Simulation summary

1. Ru(0001), with a quarter layer of O in hcp hollows (2×2), surface Ru atom (bonded to O and 9 Ru, and to F of the adsorbate; 1.2 Å below the adsorbate-free surface's top heavy atom; one of 3 alike) beside reacted SF4 (split into F3S (on Ru) and F (on Ru)), coverage 0.99 per nm²: r2SCAN on r2SCAN+rVV10 geometries (remark: other products may be lower) Bader charge on Ru in the ground state 0.39 e, Q$_{Bader}$ of Ru (final state, incl. core-hole charge) 0.06 e, spread of initial-state Ru 3d5/2 binding-energy shifts over like sites (maximum minus minimum) 0.10 eV